Computed values

Q: What does r2SCAN+rVV10 give for a P4mm KNbO$_{3}$(001) ferroelectric capacitor with SrO-terminated SrNbO$_{3}$(001) top and bottom electrodes in short circuit (17 cation planes thick, ending in NbO2, cubic perovskite SrNbO3 strained to fit the film, started as one domain, polarity named as it started) (remark: not checked against measurements; the film split into two opposed domains, so its polarization and field are only means; carriers spilled into the film in r2SCAN+rVV10, so barriers and fields reflect a pinned band edge, not the interface)?
A: The out-of-plane zero-field polarization of the structure in the film's middle is 12.5 μC/cm².